According to the Bethe-Salpeter equation (on r²SCAN's bands), elpasolite Cs2KAlF6 (Fm-3m) (gap: HSE06) has a BSE-calculated electron–hole binding energy of the lowest-lying spin-singlet exciton of 1.413 eV, an energy of the first bright exciton relative to the lowest singlet exciton of 265 meV, a total oscillator strength f_tot of the first bright exciton of 15.24 per nm³, a lowest bright exciton oscillator strength for optimally polarised light of 15.2 per nm³ and a singlet–triplet energy gap ΔEST of 226.1 meV.

At the r2SCAN level, YAu7 (Fm-3m) (no spin) shows a density of 16.30 g/cm3, a cohesive energy per atom of 3.76 eV atom⁻¹ and a DOS at EF of 0.22 per eV per atom.

At the PBEsol, from the optical spectrum level, InHfS2 (R-3m) (wavelength: 633, thickness: 10) shows a Drude plasma energy ħω_p of 4.44 eV.

At the HSE06 level, Zn3SCl4 (I-4m2) shows a calculated Eg (direct) of 4.57 eV.

At the linear response in PBEsol level, Sc3TlN (Pm-3m) shows a λep of 0.16.

According to r2SCAN, LiHf2Re (Fm-3m) has an atomic volume of 17.5 Å^3/atom.

According to r2SCAN, ThSi2-type YSi2 (I41/amd) has a density of 4.19 g/cm3, an energy above the convex hull of competing phases of 78 meV atom⁻¹, a cohesive energy per atom of 5.05 eV atom⁻¹ and a DOS at EF of 0.41 per eV per atom. When it is measured, the density is 4.39 g/cm³ (tetragonal, theoretical density).

At the r2SCAN level, Ni3SnN (Pm-3m) shows a ΔHf of -0.01 eV atom⁻¹.